DFT results

| compound | symmetry | system | method | remark | result |
|---|---|---|---|---|---|
| Ge2TeSeS5 | Cm | - | rev-vdW-DF2 | - | enthalpy of mixing ΔH_mix from the C2/m end members Ge2TeSe6 and Ge2TeS6 10.79 meV/atom |
| Pt5Pd3 | R-3m | Ni substituting for Pd, 1 in 12 | DFT-HSE06 | doubtful: it includes the strain energy of another functional's geometry | energy of substitution -2.43 eV |
| BaNi2Ge(10-10) surface | P63/mmc | 7.1 Å thick film | DFT (LDA) | - | electron work function 2.30 eV |
| Co4Ni5 | I4/mmm | - | DFT-r2SCAN | - | net magnetization 1.22 Bohr magnetons per atom |
| AuCu3Sn2Bi2 | P3m1 | (11-20) surface, 10.7 Å film | DFT-PBEsol | - | electronic DOS in a window of about ±0.2 eV centered on the Fermi energy 0.391 states/eV per atom |
| Ag12Zn3Al | P4/mmm | - | r2SCAN+D4 | - | electronic DOS in a window of about ±0.4 eV centered on the Fermi energy 0.280 states/eV per atom |
| TaNb5Mo6 | C2/m | substitutional manganese on the niobium site (site 3 of 3), substitution level 1/10 | DFT-PBEsol | - | electronic DOS in a window of about ±0.4 eV centered on the Fermi energy 0.659 states/eV per atom |
| MoNiCu(11-20) surface | P-6m2 | 10.2 Å thick film | DFT-HSE06 | - | theoretical E_gap 0.00 eV |